Formula, System, Functional, Result
first transition state of Si-Ge bond breaking in the wet etching of SiGe by aqueous HF2⁻ (cluster model Si(OH)2F-GeH3), "3 further explicit waters, etchant at 1 mol/L, associative path; at this point: Si-F forms", ωB97M-V/SMD//B3LYP-D4, WBI of the Si–Ge bond to the leaving group 0.88; IAO-derived charge of the silicon center 1.62 e; partial charge on the leaving germanium from intrinsic atomic orbital analysis 0.13 e; Wiberg index of the developing Si···F bond 0.16
second transition state in the aqueous oxidation of the Si-Ge bond of Si(GeH3)3-GeH3 (a cluster model of SiGe) by H2O2 with NH3, "3 further explicit waters, etchant at 1 mol/L, its parts already together, multistep oxidation; at this point: Ge-O forms, Si-Ge breaks and O-O breaks", ωB97M-V/SMD//B3LYP-D4, WBI of the Si–Ge bond to the leaving group 0.72; IAO-derived charge of the silicon center 0.39 e; partial charge on the leaving germanium from intrinsic atomic orbital analysis 0.22 e